First-principles data

Calculations on SrSnS2 [P21/c] (at 300 K) with r2SCAN+rVV10 yield a lattice thermal conductivity along the a axis within a single 100 nm grain of 2.1 W m-1 K-1, a lattice thermal conductivity along the b axis within a single 100 nm grain of 1.2 W m-1 K-1 and a κL along c in a single 100 nm grain of 2.2 W m-1 K-1. Calculations on monoclinic Lu6BaGe7O24 [No. 11] with r²SCAN yield an ion-clamped dielectric constant of 3.35, an ε_ionic of 6.92, a refractive index of 1.83, an optical anisotropy Δn of 0.022, a reflectivity below the band gap of 0.086 and an αel of 55.0 Å³ per formula unit. With HSE06 + SOC, we obtain for positive charge carriers (holes) in tetragonal InTe [No. 140] a thermopower S with 1e+18 carriers/cm³ at 900 K of -62 uV/K, a thermopower S with 1e+19 carriers/cm³ at 900 K of -12 uV/K and a thermopower S with 1e+20 carriers/cm³ at 900 K of 114 uV/K. Calculations on Ca2ZnN2 [I4/mmm] with r2SCAN + SOC (remark: The undoped crystal's own electrons and holes change the coefficient by 10 μV/K or more up to 10¹⁹ per cm³ at 900 K, and the second set's often at heavier doping and lower temperature too. Those values hang on the gap, and on giving electrons and holes the same relaxation time. r2SCAN usually makes a gap too narrow. HSE06 gives these bands a gap of 1.63 eV) yield an intrinsic a-axis conductivity per unit relaxation time (σa/τ) at T = 600 K of 0.0015 ×10¹⁸ per Ω m s, an intrinsic a-axis conductivity per unit relaxation time (σa/τ) at T = 900 K of 0.062 ×10¹⁸ per Ω m s, an intrinsic σ/τ along c at 600 K of 0.00010 ×10¹⁸ per Ω m s and an intrinsic σ/τ along c at 900 K of 0.0041 ×10¹⁸ per Ω m s. With r²SCAN, we obtain for tetragonal tantalum iron boride (Ta2FeB2) [No. 127] a F_vib including zero-point energy at 50 K of 64 meV/atom, a F_vib including zero-point energy at 100 K of 63 meV/atom, a F_vib including zero-point energy at 200 K of 53 meV/atom, a F_vib including zero-point energy at 298 K of 36 meV/atom, a F_vib including zero-point energy at 600 K of -53 meV/atom and a F_vib including zero-point energy at 1000 K of -227 meV/atom. With r2SCAN + SOC, we obtain for holes in BiAsO4 [I41/a] a thermopower S with 1e+18 carriers/cm³ at room temperature of 634 uV/K, a thermopower S with 1e+19 carriers/cm³ at room temperature of 437 uV/K, a thermopower S with 1e+20 carriers/cm³ at room temperature of 245 uV/K and a thermopower S with 1e+21 carriers/cm³ at room temperature of 92 uV/K. Calculations on orthorhombic zirconium aluminum carbide (Zr3AlC) [No. 63] with r²SCAN yield an a-axis resistivity at room temperature of 21 μΩ-cm, a ρb(300 K) of 93 μΩ-cm and a ρc(300 K) of 52 μΩ-cm. Calculations on positive charge carriers (holes) in tetragonal CdCu2SiSe4 [No. 121] with r2SCAN + SOC (remark: The undoped crystal's own electrons and holes change the coefficient by 10 μV/K or more up to 10¹⁹ per cm³ at 900 K, and the second set's often at heavier doping and lower temperature too. Those values hang on the gap, and on giving electrons and holes the same relaxation time. r2SCAN usually makes a gap too narrow. HSE06 gives these bands a gap of 1.45 eV) yield a maximum power factor divided by relaxation time at room temperature with a Seebeck coefficient magnitude of at least 100 μV/K of 17 ×10¹⁰ W/(m K² s). With r2SCAN+rVV10 and r2SCAN, we obtain for rhombohedral Bi2GeSe4 [No. 160] an αe of 0.572, a binding energy of the electron polaron of 9.6 meV, an electron-polaron mass m_pol of 0.52 m0, a Fröhlich electron-phonon coupling parameter for holes of 0.542, a polaronic binding energy of a hole of 9.1 meV and a hole polaron effective mass of 0.51 m0. With r²SCAN, we obtain for huntite-type YAl3B4O12 a temperature coefficient of the conduction band edge at room temperature (fixed lattice) of -0.42 meV/K, a zero-point shift ΔE_CBM excluding lattice expansion of -468 meV and a phonon-induced CBM shift at room temperature in a fixed cell of -534 meV. Calculations on monoclinic strontium hafnium oxide (Sr2Hf3O8) [No. 12] with r²SCAN yield a Fröhlich α for holes of 5.5 and an electron polaron coupling constant α of 3.5. With r2SCAN+rVV10, we obtain for hexagonal BiAgSeS [No. 186] (remark: has imaginary modes) an ω_max of 301 cm⁻¹.